First-principles data

crystal  space group  method  mean atomic volume [Å3/atom]
Li3Ag4Cd6In7S20  I-4  r2SCAN+rVV10  24